Simulation summary

SiCl2SiCl3 adsorbed on Si-terminated ZrSi2(021) (axes c < a < b) by r²SCAN+rVV10//rev-vdW-DF2 (remark: the same calculation in rev-vdW-DF2 missed its lab check) → formation energy (against HCl(g), SiH4(g) and H2(g)) -5.42 eV